## gas-phase dissociative electron attachment e⁻ + GeCl3(SMe) → GeCl2(SMe) + Cl⁻
r2SCAN-D4//ωB97X-D3(BJ) results
remark: not checked against measurements
thermochemical threshold at 0 K: 0.11 eV

## B(OiPr)3 adsorbed on hydroxylated α-Al2O3(0001), with 15.3 bridging OH per nm², coverage 0.73 per nm², intact
RPBE-D3//r2SCAN+rVV10 results
remark: not checked against measurements
Ead (negative values indicate attraction to the surface): -0.98 eV

## bare Mo(110), surface Mo atom (bonded to 10 Mo, and to N and Hf of the adsorbate; 0.2 Å above the adsorbate-free surface's top heavy atom) beside the adsorbed product of the step Hf(NMe2)4 → Hf(NMe2)3* + NMe2*, coverage 0.89 per nm²
r2SCAN ΔSCF on r2SCAN+rVV10 geometries results
remark: its lab check passed, but had no case like this; the product may have lower forms
BE(Mo 3d5/2) relative to the Fermi edge with single-line experimental calibration: 227.86 eV
Mo 3d5/2 core-level shift with respect to the substrate line: -0.04 eV
initial-state contribution to the substrate-referenced molybdenum 3d5/2 binding-energy shift: 0.07 eV
final-state contribution to the Mo 3d5/2 core-level shift relative to the substrate peak: -0.11 eV

## atomic O adsorbed on bare rutile SnO2(110), coverage 0.78 per nm²
r2SCAN+rVV10 results
net Bader charge of the adsorbate: -0.55 e
adsorption-induced vacuum level shift: 0.07 eV
absolute value of the Hirshfeld magnetic moment on the adsorbate: 0.00 μ_B

## the reaction CH3N(CH2)CHCN(CH3)CH3* → CH3N(CH)CHCN(CH3)CH3* + H* on Co(0001)
RPBE//rev-vdW-DF2 results
remark: not checked against measurements
energy of reaction with all species adsorbed separately: -0.04 eV

## amorphous Nb₂O₅ network, one Ne atom, at the bottleneck of one simulation cell, within a ring of 5 Nb and 5 O, centered 2.02 Å from the nearest atom of the unperturbed glass, shortest contact Ne···O 2.32 Å
r2SCAN+rVV10 results
remark: a learned potential made the glass; the top is approximate, as no saddle converged
site-to-site jump distance across the barrier: 3.7 Å
maximum displacement of any glass atom between the initial and final states of the hop: 0.4 Å
barrier height of that single hop above the higher of its two minima, at coarser numerical settings: 0.13 eV
single-hop migration barrier from the deeper site (coarser settings): 1.02 eV

## B2* → 2 B* on the Al-terminated (110) surface of Al₃Ta
harmonic transition-state theory on rev-vdW-DF2 results
remark: this method missed its lab check on barriers
log10 of the forward rate constant in s⁻¹ at 200 °C: -9.2
log10 of the forward rate constant in s⁻¹ at 300 °C: -5.3
log10 of the forward rate constant in s⁻¹ at 400 °C: -2.5
log10 kb (s⁻¹ per site, unit coverages) at 300 °C: 9.0

## gas-phase dissociative electron attachment e⁻ + WCpH → WCp + H⁻
CCSD(T)//ωB97X-D3(BJ) results
remark: not checked against measurements; a ground state's spin is unsure; a structure keeps a stray imaginary mode
thermochemical threshold at 0 K: 2.80 eV

## antipolar Pbca phase of HfO₂ with 6.25% Te substitution on the cation sublattice, fully relaxed, single Hf₃₀Te₂O₆₄ SQS
r2SCAN results
remark: not checked against measurements
ΔE relative to the polar Pca2_1 phase: -3.7 meV per formula unit

## zinc-blende aluminium arsenide in F4̄3m, substitutional In impurity at the Al site, neutral defects at 1e20 cm⁻³
r2SCAN + T-matrix and Boltzmann transport results
remark: this method missed its lab check
phonon thermal conductivity at 200 K: 54.1 W m-1 K-1
phonon thermal conductivity at 400 K: 31.5 W m-1 K-1
phonon thermal conductivity at 600 K: 22.4 W m-1 K-1

## aqueous cleavage of the P-O bond of PO(OH)2-OPO(OH)2 (a cluster model of phosphosilicate glass) by HF with H3O⁺, extra explicit H2O: 3, etchant: 1 mol/L, preassociated, mechanism: associative
B3LYP-D4/C-PCM results
remark: this method missed its lab check
free-energy increase ΔG at 25 °C between the two states identified by ωB97M-V as setting the barrier: 103.7 kJ/mol

## the gas-phase ion-pair formation e⁻ + Hf(NCO) → Hf⁺ + NCO⁻ + e⁻
CCSD(T)//ωB97X-D3(BJ) results
remark: not checked against measurements; an atom's spin-orbit lowering may be too small
thermochemical threshold at 0 K: 8.17 eV

## Al(N(CH3)2)Br2 adsorbed on Al-terminated Al3Ti(110)
RPBE//rev-vdW-DF2 results
remark: the same calculation in rev-vdW-DF2 missed its lab check on binding energies
adsorption Gibbs free energy ΔG_ads(T, p) at T = 200 °C and p = 10 Pa, harmonic approximation: 0.13 eV
adsorption Gibbs free energy ΔG_ads(T, p) at T = 300 °C and p = 10 Pa, harmonic approximation: 0.42 eV
adsorption Gibbs free energy ΔG_ads(T, p) at T = 400 °C and p = 10 Pa, harmonic approximation: 0.70 eV

## La₂C₂Cl in C2/c, r2SCAN-optimized geometry with lattice parameters b < c < a
PBEsol results
average Fermi velocity: 5.51 ×10⁵ m/s

## indium gallium oxide (amorphous, 1 In per 1 Ga), O atom (bonded to 3 In and 1 Ga; to 2 In and 1 Ga without the defect; 3.31 Å from the defect) at an O vacancy (charge 0; the missing O was bonded to 2 In and 1 Ga; nearest metals Ga at 1.5 Å, In at 1.7 Å, In at 2.7 Å, Ga at 3.1 Å and Ga at 3.2 Å)
LAK on r2SCAN geometries results
remark: such values missed their lab check; a learned potential made the glass
nuclear quadrupole coupling constant C_Q of ¹⁷O: 3.95 MHz

## gaseous AlMe(NiPr2), name: (diisopropylamido)(methyl)aluminium
ωB97M-V without VV10//ωB97X-D3(BJ) results
molecular dipole moment: 0.82 D

## SiF₂ precursor or reactant on an unpassivated monoclinic HfO₂(1̄11) surface, molecularly adsorbed at 0.76 per nm²
r2SCAN+rVV10 results
remark: a bond of the surface opens
shortest F(adsorbate)-Hf(surface) bond length: 2.40 Å
shortest Si(adsorbate)-O(surface) bond length: 1.60 Å
maximum adsorption-induced Si–F bond length change: 0.039 Å

## surface reaction CH₃OH_ads → CH₃_ads + OH_ads at the Al-terminated (001) surface of θ-CuAl₂
harmonic transition-state theory on RPBE//rev-vdW-DF2 results
log10 of the forward rate constant in s⁻¹ at 200 °C: 4.7
log10 of the forward rate constant in s⁻¹ at 300 °C: 6.4
log10 of the forward rate constant in s⁻¹ at 400 °C: 7.7
log10 kb (s⁻¹ per site, unit coverages) at 300 °C: -9.2
log10 of the reactive sticking coefficient at 300 °C: -7.3

## Zn and Hf co-doped wurtzite Al₀.₇₅Sc₀.₂₅N (8.33% and 8.33% of cation sites, respectively), fully relaxed, single Al₂₈Sc₁₂Hf₄Zn₄N₄₈ SQS
LDA results
remark: the same calculation in r2SCAN+rVV10 missed its lab check
electromechanical coupling coefficient k_t²: 26.1 %

## gallium monoarsenide in F4̄3m, ordered alloy with P substituting for 1 of 4 As atoms, neutral Ga₄As₃P supercell, space group P4̄3m, (111)[112̄] shear, all other stress components relaxed
r2SCAN results
stored elastic energy under 21% shear deformation: 100.3 meV/atom
stored elastic energy under 24.5% shear deformation: 130.6 meV/atom
stored elastic energy under 28% shear deformation: 162.8 meV/atom
stored elastic energy under 31.5% shear deformation: 196.4 meV/atom
stored elastic energy under 35% shear deformation: 230.1 meV/atom
stored elastic energy under 38.5% shear deformation: 263.7 meV/atom

## alpha-titanium in P6₃/mmc, complex of Mg at a substitutional site and a single vacancy, at the energy minimum of the migration path
r2SCAN results
remark: a rival form or path lies close; the same calculation in PBEsol missed its lab check
minimum principal component of the elastic dipole tensor (positive = expansive): -3.3 eV
P2, elastic dipole tensor eigenvalue with P1 ≤ P2 ≤ P3 (positive for expansion): -1.3 eV
P1 (elastic dipole principal values ordered P1 ≥ P2 ≥ P3, positive for dilatation of the crystal): -1.1 eV

## silicon vacancy on the Ir/Si-terminated (010) face of IrSi in the MnP structure, ideal truncation of the bulk crystal
PBEsol + transition-state theory with r2SCAN vibrations results
remark: the same calculation in r2SCAN missed its lab check on pure metals' adatoms; the perfect crystal would probably distort at 0 K; a lower path may exist; this ideal face wouldn't be stable in equilibrium; the crystal distorts easily, so it may depend on the cell; may not be converged with the cell's size
log10 of the surface diffusion coefficient for mass transport times layer thickness, δD_s in cm³/s, at 100 °C along [100] for the stoichiometric crystal: -36.3
log10 of the surface diffusion coefficient for mass transport times layer thickness, δD_s in cm³/s, at 300 °C along [100] for the stoichiometric crystal: -26.8
log10 of the surface diffusion coefficient for mass transport times layer thickness, δD_s in cm³/s, at 400 °C along [100] for the stoichiometric crystal: -24.1

## surface reaction Al(CH₃)_ad → Al_ad + CH₃_ad on W(110)
RPBE//rev-vdW-DF2 results
remark: this method puts whole depositions too far uphill
energy of reaction with all species adsorbed separately: 0.35 eV

## near-interface oxygen vacancy in a-HfO₂/a-InGaZnO₄, z = 4.1 Å into a-InGaZnO₄ (z = 0 at interface 2), bonding neighbors: 1 Ga, 3 In, EF = 0 at the a-InGaZnO₄ VBM, O₂ molecules as chemical potential reference
r2SCAN results
remark: one site in one model; the defect moves or rebonds away from this site; a nearby site is lower; a lower state of another sort isn't counted; a lower structure may be missing; not checked against measurements
formation energy (q = +2): 0.48 eV

## 4H-carborundum, interstitial Ni, 4H polytype, charge +1, spin 1/2, about Cs symmetry, nucleus: Ni with 4 C at 1.90 to 2.07 Å and 6 Si at 2.22 to 2.37 Å, part of the defect and with the most spin
r2SCAN on HSE06 geometries results
remark: transition-metal guests' couplings missed their lab check; the orbital term is left out, and may be large
dipolar hyperfine parameter T for ⁶¹Ni (A∥ = A_iso + 2T): 40.9 MHz

## outward migration of boron at Cu(111), 2.0 B/nm², subsurface (≤ 2.15 Å deep) → surface, most stable site of each
rev-vdW-DF2 results
remark: not checked against measurements
overall barrier height excluding zero-point energy: 0.96 eV
ZPE(TS) − ZPE(IS): -0.03 eV
frequency factor at 300 °C: 9.7e+12 s⁻¹

## Se vacancy filled by NO in a freestanding 2H-MoSe₂ monolayer
HSE06 results
remark: the same atoms are lower as another defect; not checked against measurements
formation energy when neutral (from N2 gas, O2 gas and solid Se): 1.58 eV

## thermal ALD cycle Ru(PF₃)₅ / purge / H₂ / purge for Ru on Ru(0001), doses: 10 Pa for 2 s then 100 Pa for 10 s, with 5 s purges
a mean-field microkinetic model on RPBE//rev-vdW-DF2 (worse than guessing on published processes) results
remark: this model missed its lab check; no growth of Ru; that may be false, as this functional puts deposition too far uphill
net GPC (Ru, 100 °C): 0.00 atoms/nm²
net GPC (Ru, 200 °C): 0.00 atoms/nm²
net GPC (Ru, 300 °C): 0.00 atoms/nm²
net GPC (Ru, 400 °C): 0.00 atoms/nm²

## 3-layer stack of InSe in AbbA BccB AbbA stacking, stacking listed bottom to top, anions in uppercase
rev-vdW-DF2 with spin-orbit coupling results
remark: not checked against measurements
V_2 − V_1 (mean electrostatic potential at each layer's atoms, layers numbered from the bottom): 7.4 mV
V_3 − V_2 (mean electrostatic potential at each layer's atoms, layers numbered from the bottom): -7.4 mV

## amorphous mixed oxide of indium, gallium and zinc in the atomic proportions 1:2:1, O atom (neighbours Ga at 1.89 Å (which has 4 O), Ga at 1.91 Å (5 O), Zn at 2.14 Å (4 O), In at 2.29 Å (6 O)), pristine, quenched model 3, 1 eV broadening, energies calibrated against the measured ZnO peak
r2SCAN with half a core hole results
remark: not checked against measurements; a learned potential made the glass
oxygen K-edge photoabsorption cross section at peak 1 of 4: 1.30 Mb
O K-edge XAS peak cross-section (peak 2 of 4): 0.95 Mb
O K-edge XANES peak cross-section (peak 3 of 4): 0.86 Mb
O K-edge absorption cross section at the 4th of 4 peaks: 0.49 Mb

## IGZO in R3m, substitutional Er impurity at the Ga site, ordered structural model, uncharged defects at 1 × 10²⁶ m⁻³, orientation-averaged
PBEsol (partly with r2SCAN force constants) + T-matrix and Boltzmann transport results
remark: the same calculation in r2SCAN missed its lab check; the real, disordered material conducts heat much less well
phonon thermal conductivity at 300 K with the defect's mass mismatch but unchanged force constants: 20.8 W m-1 K-1
lattice thermal conductivity at 300 K with defect scattering from force-constant changes only: 21.7 W m-1 K-1

## Al₈Mo₃ in C2/m, 0.2 at.% excess Al, monoclinic angle β = 101°
r2SCAN + dilute-defect thermodynamics results
remark: this method missed its lab check on diffusion in compounds; a lower path may exist
total effective activation energy Qc for diffusion parallel to the c axis by the Mo antisite/vacancy defect pair at 300 °C, sum of formation and migration terms: 8.01 eV
effective activation energy of Mo interstitial diffusion along the c axis at 300 °C (formation + migration): 8.18 eV